Ti2Co7 in #69 by r2SCAN => volume per atom 12.0 Å^3/atom